First-principles data

formula	space group	system	theory	plasma energy of the free electrons [eV]
MnSi2	I4/mmm	wavelength: 633, thickness: 10	r²SCAN, from the optical spectrum	2.95